First-principles data

When the gas-phase ion-pair formation e⁻ + B(CF3)Cl2 → BCl2⁺ + CF3⁻ + e⁻ is calculated with CCSD(T)//ωB97X-D3(BJ) (remark: not checked against measurements), the thermochemical threshold E_th(0 K) is 9.89 eV. When the reaction [C4H10O3Si]H* + MoO2Cl2 → [C4H10O3Si]MoO2Cl* + HCl at a full inhibitor layer of butyltrihydroxysilane (bound by Si(nBu)(OH)3 + NH2* → SiC4H11O3* + NH3; 3.4 per nm²), less one molecule per cell, on non-crystalline Si3N4 with 4.3 surface NH2 and 4.3 surface NH per square nanometer (surface cell area 1.16 nm², p = 10 Pa) is calculated with transition-state theory on rev-vdW-DF2//r2SCAN+rVV10 (remark: not checked against measurements; its edge-sharing tetrahedra may be unusually reactive; one patch of a glass that a learned potential made; the reference layer relaxed to a lower form; the slab has a lower form; with estimated vibrations), the log10 of the net rate per site in s⁻¹ at 250 °C, ignoring competing reactions is -0.4, the log10 of the net rate per site in s⁻¹ at 400 °C, ignoring competing reactions is -0.5 and the log10 of the net rate per site in s⁻¹ at 550 °C, ignoring competing reactions is -0.6. When an F atom (bonded to C; F-C 1.33 Å; one of 3 alike) of intact adsorbed hexafluorobutadiene on bare, unpassivated (0001) surface of the α polymorph of Al2O3 (θ = 0.73 nm⁻²) is calculated with PBEsol ΔSCF on r2SCAN+rVV10 geometries (remark: its lab check passed, but had no case like this), the fluorine 1s ionisation energy referred to the adsorbate-free surface's vacuum level after calibration against a single measured line is 692.28 eV. When gaseous Rh(O)H (name: hydridooxorhodium) is calculated with r2SCAN-D4//ωB97X-D3(BJ) (remark: the singlet is spin-contaminated, so the true gap is probably about twice this), the ΔE(triplet → singlet) excluding zero-point energy is 0.25 eV. When the gas-phase dissociation HNO3 → NO3 + H (parent molecule: nitric acid) is calculated with PBE0-D3(BJ)//ωB97X-D3(BJ) (remark: not checked against measurements), the 0 K bond dissociation energy is 4.17 eV. We ran DFT-r2SCAN on O interstitial defect in a low-density amorphous InGaZnO4 network (4.75 g cm⁻³) (at a site where it rests at charge 0 as a peroxide ion, with O bonded to Ga at 1.89 Å, In at 2.15 Å, and O bonded to Zn at 2.05 Å, In at 2.22 Å, Fermi level at the conduction band minimum, against ½O2) (remark: a learned potential made the glass; not checked against measurements, and a related check on crystals missed; a single hole may be bound too weakly; one site in one model; includes a lasting rearrangement of the glass; a lower form of another sort isn't counted) and found that its formation energy of the defect in the -1 charge state is 0.01 eV. When gaseous ZnCp (name: (cyclopentadienyl)zinc) is calculated with ωB97X-D3(BJ), the Zn–C distance (center to ligand) is 2.302 angstrom. When an ordered monolayer of the phosphonic acid C4H11O3P (R-PO(OH)2 → RPO3* + H2, R = butyl) on bare Co(0001) is calculated with r2SCAN+rVV10 on rev-vdW-DF2 geometries (remark: this kind of calculation missed its lab check), the most favourable monolayer density in terms of energy per molecule (of 3.17, 3.81 and 4.76) is 4.76 molecules/nm². When SiH3(NMe2) adsorbed on α-quartz SiO2(0001) with 9.7 geminal silanols per nm² (coverage 0.70 per nm², intact) is calculated with ωB97M-V//r2SCAN+rVV10 (remark: the same calculation in r2SCAN+rVV10 missed its lab check), the adsorption energy (negative if bound) is -0.53 eV. When gaseous TaOI (name: iodooxotantalum) is calculated with binary-encounter-Bethe (BEB) theory on Hartree-Fock orbitals with an ωB97M-V threshold (remark: not checked against measurements; Hartree-Fock's electronic state may differ from DFT's; a ground state's spin is unsure), the total EI cross section (50 eV) is 10.9 Å², the total EI cross section (70 eV) is 11.0 Å², the total EI cross section (100 eV) is 10.4 Å², the total EI cross section (200 eV) is 8.01 Å², the total EI cross section (500 eV) is 4.62 Å² and the total EI cross section (1000 eV) is 2.79 Å². When dissociative electron attachment to gas-phase HNO yielding NO⁻ + H is calculated with ωB97M-V//ωB97X-D3(BJ) (remark: not checked against measurements), the thermochemical threshold E_th(0 K) is 1.88 eV. When a C atom (in CH3Al; bonded to 3 H and Al) of the adsorbed product of the step AlMe2* → AlMe* + Me* (earlier: AlMe3 monomer dissociates at its bond to Me) on clean Mo(110) (θ = 0.89 nm⁻²) is calculated with RPBE ΔSCF on r2SCAN+rVV10 geometries (remark: its lab check passed, but had no case like this; the product may have lower forms; a charge-transfer final state, so the main line may lie higher), the Fermi-referenced C 1s XPS binding energy calibrated to a single measured peak is 283.62 eV. When a single Ru adatom on 2 ML pseudomorphic Rh/Ru(0001) is calculated with DFT-PBEsol (remark: functionals disagree on its spin; the added element's arrangement is assumed), the shortest adatom–Rh bond length at the saddle point of the hop with the lowest activation energy is 2.31 angstrom, the vertical distance above the clean surface's outermost atom at the saddle of the minimum-barrier hop is 1.73 angstrom, the Bader charge at the saddle point for the most favorable hop is 0.20 e and the Hirshfeld spin moment (absolute value) of the diffusing adatom at the top of the lowest hopping barrier is 1.50 μ_B. We ran DFT-r2SCAN on a Ga atom (bonded to 4 O; 3.64 Å from the defect) at an O vacancy holding one H (charge +1; as H on metal; the missing O was bonded to 1 In and 2 Ga; nearest metals Ga at 1.7 Å, In at 2.2 Å, Ga at 2.8 Å, In at 3.4 Å and Ga at 3.6 Å) in amorphous indium gallium oxide with an atomic In:Ga ratio of 1:1 (remark: such values missed their lab check; a learned potential made the glass; includes a lasting rearrangement of the glass; the sign means little, as η is near 1) and found that its C_Q(⁷¹Ga) is 22.2 MHz and its quadrupolar asymmetry is 0.92. We ran r2SCAN+rVV10 on the reaction Sn(NMe2)4 → Sn(NMe2)3* + NMe2* (dissociative adsorption) on uncovered TiN(100) surface (in-plane supercell area 1.16 nm²) (remark: this method missed its lab check on barriers; no saddle was found) and found that its ΔE‡ (from the start of the path) is 0.00 eV. We ran r2SCAN-D4/SMD//B3LYP-D4 with 12 explicit outer waters on the aqueous equilibrium [PbCl3(H2O)]⁻ + Cl⁻ ⇌ [PbCl4]²⁻ + H2O (remark: the same calculation in ωB97M-V/SMD missed its lab check; the method's mean absolute error on like measurements is 1.9 log units; a species may have a lower form) and found that its binding constant expressed as log10 K at 25 °C is -1.1. When gaseous RhCp(OH2) (name: aqua(cyclopentadienyl)rhodium) is calculated with ωB97M-V//ωB97X-D3(BJ), the Rh(5s) character of the attached electron's orbital after anion fragmentation is 82 %, the contribution from outside the free atoms' occupied shells to the added electron's orbital in the fragmented anion is 11 % and the spatial extent (rms radius) of the excess-electron orbital in the fragmented anion is 2.4 angstrom. When a C atom (bonded to 3 H and N; one of 2 alike) of intact adsorbed SiMe3(NMe2) on clean Rh(111) (θ = 1.01 nm⁻²) is calculated with r2SCAN on r2SCAN+rVV10 geometries, the atoms-in-molecules (AIM) charge on C in the ground state is 0.31 e, the Bader charge of C with the core hole (hole charge included) is -0.80 e and the core-hole-induced increase in the adsorbate's Bader electron count (overestimates CT) is 0.44. When the Ni_i defect in Ge-I (neutral charge state) is calculated with PBEsol (partly with r2SCAN force constants) + T-matrix (remark: not checked against measurements; the host's gap nearly or wholly closes in this functional; rough, as an atom is too loosely held to be harmonic; sensitive to a small gap between the defect's levels), the frequency of resonant phonon scattering is 1.1 THz. We ran HSE06 (partly with r2SCAN force constants) + T-matrix and Boltzmann transport on the Gd_C defect in 3C-SiC (charge state +3, off-center Gd, free-carrier scattering neglected, defect concentration 1×10²⁰ cm⁻³) (remark: the same calculation in r2SCAN missed its lab check on dopants that give free carriers; the defect's scattering is probably a little low; from a small supercell, whose images affect the defect strongly) and found that its average inverse relaxation time for phonon-defect scattering at 2 THz is 310 ns⁻¹, its average inverse relaxation time for phonon-defect scattering at 3 THz is 91 ns⁻¹, its average inverse relaxation time for phonon-defect scattering at 4 THz is 300 ns⁻¹, its average inverse relaxation time for phonon-defect scattering at 6 THz is 110 ns⁻¹, its average inverse relaxation time for phonon-defect scattering at 8 THz is 230 ns⁻¹ and its average inverse relaxation time for phonon-defect scattering at 12 THz is 190 ns⁻¹. We ran ωB97M-V//r2SCAN+rVV10 on an inhibitor layer of benzenethiol (bound by PhSH + OH* → C6H5S* + H2O) on amorphous HfO2 with 6.7 OH per nm² (1.19 nm² cell) (remark: r2SCAN+rVV10 missed its lab check on layers' densities and losses; one patch of a glass that a learned potential made) and found that its differential reaction energy per molecule between coverages of 0 and 0.8 nm⁻² is -0.30 eV, its differential reaction energy per molecule between coverages of 0.8 and 1.7 nm⁻² is -0.18 eV, its differential reaction energy per molecule between coverages of 1.7 and 2.5 nm⁻² is -0.19 eV and its differential reaction energy per molecule between coverages of 2.5 and 3.3 nm⁻² is -0.16 eV. When CH2CH(O)CHCH* + O* -> CH2CH(O)CHC* + OH* on Ir (111) is calculated with non-spin-polarized r2SCAN+rVV10//rev-vdW-DF2 in VASP (remark: the same calculation in rev-vdW-DF2 missed its lab check; these minima needn't be the lowest), the E_a,fwd (from the adjacent pre-TS minimum) is 1.160 eV and the activation energy for the back reaction from the local minimum just after the saddle point is 1.008 eV. We ran r2SCAN on r2SCAN+rVV10 geometries on an F atom (bonded to Ta; F-Ta 1.88 Å; one of 3 alike) of intact adsorbed TaF5 on bare (100)-oriented silicon surface with asymmetric dimers in a primitive (2×2) pattern (θ = 0.85 nm⁻²) (remark: partly dissociated, with a bond stretched by over 18%) and found that its atoms-in-molecules (AIM) charge on F in the ground state is -0.66 e. When P42/nmc-phase ZrO2 (tetragonal) (on a (101) polar-phase template at -2% epitaxial strain, each phase in its own minimum-energy orientation) is calculated with r2SCAN+rVV10 (remark: not checked against measurements), the pseudocubic short-axis length is 4.960 angstrom, the intermediate pseudo-cubic cell parameter is 5.106 angstrom and the pseudocubic long-axis length is 5.214 angstrom. We ran LAK + Boltzmann transport with a constant relaxation time on Cr3Si-type SnMo3 (r2SCAN-relaxed structure) (remark: the same calculation in r2SCAN missed its lab check on Hall coefficients for a constant mean free path; the mean Hall coefficient's sign depends on the scattering that is assumed) and found that its 295 K ordinary Hall coeff. (low field, − for electrons, + for holes) is 0.833 ×10⁻¹⁰ m³/C. We ran B2GP-PLYP-D3(BJ)//ωB97X-D3(BJ) on the gas-phase dissociative ionization e⁻ + GeCl(NMe2) → Ge(NMe2)⁺ + Cl + 2 e⁻ (remark: not checked against measurements) and found that its thermochemical threshold E_th(0 K) is 10.57 eV. We ran CCSD(T)//ωB97X-D3(BJ) on cleavage of the AsH–CF3 bond in gas-phase AsH(CF3) (remark: not checked against measurements) and found that its 0 K bond dissociation energy is 2.46 eV. We ran ωB97M(2)//PBE0-D3(BJ) on the gas-phase reaction BiEt2 → BiEt + Et (remark: not checked against measurements) and found that its BDE at 298 K is 159.6 kJ/mol. We ran ωB97M-V//ωB97X-D3(BJ) on formation of the CF⁻ fragment ion from gas-phase C3F3⁻ by neutral loss of CF2C (parent molecule: trifluoropropargyl radical) (remark: not checked against measurements) and found that its energy change on dissociation at 0 K is 6.88 eV. We ran DLPNO-CCSD(T)/CBS//B3LYP-D4 plus ωB97M-V/SMD solvation on the reaction HBr + Ti(OH)3(NHTi(OH)3) → Ti(OH)3(NH2) + TiBr(OH)3 in aqueous solution (1 M undissociated species in pure water, implicit solvent only) (remark: checked against only a few measurements) and found that its Δ_rG(25 °C) is -113.5 kJ/mol. We ran DFT-r2SCAN on an O atom (neighbours Zn at 1.92 Å (which has 4 O), Zn at 1.97 Å (4 O), In at 2.09 Å (5 O), Zn at 2.19 Å (5 O); 2.55 Å from the defect) at interstitial H (charge 0; as H on metal; nearest metals Zn at 1.7 Å, Zn at 1.8 Å, In at 2.4 Å, Zn at 3.2 Å and In at 3.3 Å) in amorphous indium zinc oxide with an atomic In:Zn ratio of 1:1 (remark: a learned potential made the glass; the structure isn't a minimum in HSE06; this form is never the stable one in HSE06) and found that its isotropic ¹⁷O hyperfine constant a_iso is -22.1 MHz, its principal value of A(¹⁷O) with the smallest magnitude is 2.9 MHz, its ¹⁷O hyperfine principal value (intermediate in magnitude) is 3.4 MHz and its ¹⁷O hyperfine principal value (largest in magnitude) is -72.6 MHz. When the gas-phase dissociative electron attachment e⁻ + ZrF → Zr⁻ + F is calculated with r2SCAN-D4//ωB97X-D3(BJ) (remark: not checked against measurements; a ground state's spin is unsure; an atom's spin-orbit lowering may be too small), the thermochemical threshold E_th(0 K) is 5.82 eV.